Simulation summary

We ran MACE-MPA-0 (machine-learned potential) on LaY2O4 (space group No. 63) (-0.75% biaxial strain in the (001) plane) and found that its elastic strain energy is 1.127 meV per atom and its mean in-plane stress σ∥ (positive = tensile) is -1.580 GPa. We ran PBEsol+DMFT on Mn2CoPtNi2 (space group P4mm) and found that its largest screened d-shell local moment in the paramagnetic phase is 3.418 μ_B and its maximum instantaneous local moment of a d shell is 3.599 μ_B.